InGaZnO4 quenched into the amorphous state at 270 K ps⁻¹, Zn atom (bonded to 4 O; 3.90 Å from the defect) at interstitial H (charge -1; as H on metal; nearest metals Zn at 1.7 Å, In at 1.8 Å, Ga at 2.5 Å, Zn at 3.3 Å and Zn at 3.3 Å) | HSE06 on r2SCAN geometries (remark: such values missed their lab check; a learned potential made the glass; usually not the lowest form at this charge) | quadrupole coupling C_Q of ⁶⁷Zn: 25.3 MHz
amorphous In-Ga-Zn-O (In:Ga:Zn = 4:1:1), Zn atom (bonded to 4 O; 2.85 Å from the defect) at an O vacancy (charge +2; the missing O was bonded to 2 In and 2 Zn; nearest metals In at 2.0 Å, Zn at 2.4 Å, In at 2.7 Å, Zn at 2.8 Å and In at 3.4 Å) | LAK on r2SCAN geometries (remark: such values missed their lab check; a learned potential made the glass; includes a lasting rearrangement of the glass) | quadrupole coupling C_Q of ⁶⁷Zn: -29.9 MHz